Simulation summary

intermediate state in Ge-O bond cleavage by HF(aq) in GeO2 modeled as the cluster Ge(OH)3-OGe(OH)3, 4 further explicit waters, etchant at 1 mol/L, associative path; at this point: adduct by ωB97M-V/SMD//B3LYP-D4 -> Wiberg index of the scissile Ge–O bond to the leaving group 0.54, intrinsic atomic orbital (IAO) charge on the Ge center 1.76 e, net atomic charge of the leaving O from IAO population analysis -0.92 e, bond order (Wiberg) of the new Ge–F linkage 0.47
fifth transition state in the aqueous cleavage of the Ge-O bond of Ge(OH)F2-OSiH3 (a cluster model of SiGe's oxide) by H3PO4, 3 further explicit waters, etchant at 1 mol/L, associative path; at this point: Ge-O breaks by ωB97M-V/SMD//B3LYP-D4 -> Wiberg index of the scissile Ge–O bond to the leaving group 0.07, intrinsic atomic orbital (IAO) charge on the Ge center 1.82 e, net atomic charge of the leaving O from IAO population analysis -0.89 e
fourth intermediate in the aqueous cleavage of the Ge-O bond of GeF3-OSiH3 (a cluster model of SiGe's oxide) by acid hydrolysis with H3O⁺, 3 further explicit waters, etchant at 1 mol/L, associative path; at this point: adduct by ωB97M-V/SMD//B3LYP-D4 -> Wiberg index of the scissile Ge–O bond to the leaving group 0.40, intrinsic atomic orbital (IAO) charge on the Ge center 1.85 e, net atomic charge of the leaving O from IAO population analysis -0.81 e
the intermediate in the aqueous cleavage of the Ge-O bond of Ge(OH)3-OSiH3 (a cluster model of SiGe's oxide) by H3PO4, no further explicit waters, etchant at 1 mol/L, associative path; at this point: adduct by ωB97M-V/SMD//B3LYP-D4 -> Wiberg index of the scissile Ge–O bond to the leaving group 0.29, intrinsic atomic orbital (IAO) charge on the Ge center 1.76 e, net atomic charge of the leaving O from IAO population analysis -0.81 e
second transition state in the aqueous cleavage of the Ge-O bond of GeF3-OSi(OH)3 (a cluster model of a silicate of Ge) by F⁻, 3 further explicit waters, etchant at 1 mol/L, associative path; at this point: Ge-O forms by ωB97M-V/SMD//B3LYP-D4 -> Wiberg index of the scissile Ge–O bond to the leaving group 0.71, intrinsic atomic orbital (IAO) charge on the Ge center 1.90 e, net atomic charge of the leaving O from IAO population analysis -0.98 e, Ge-O Wiberg bond order (forming bond) 0.05
TS3 structure on the Ge–O cleavage pathway of Ge(OH)3-OGe(OH)3 (a molecular model of GeO2) reacting with HF in water, 1 further explicit water, etchant at 1 mol/L, associative path; at this point: 2 H transfers by ωB97M-V/SMD//B3LYP-D4 -> Wiberg index of the scissile Ge–O bond to the leaving group 0.56, intrinsic atomic orbital (IAO) charge on the Ge center 1.78 e, net atomic charge of the leaving O from IAO population analysis -0.95 e
first reaction intermediate formed when H3PO4 breaks the Ge-O bond of Ge(OGeH3)2(OH)-OGeH3 (a model cluster for GeO2) in water, 3 further explicit waters, etchant at 1 mol/L, associative path; at this point: adduct by ωB97M-V/SMD//B3LYP-D4 -> Wiberg index of the scissile Ge–O bond to the leaving group 0.66, intrinsic atomic orbital (IAO) charge on the Ge center 1.70 e, net atomic charge of the leaving O from IAO population analysis -0.88 e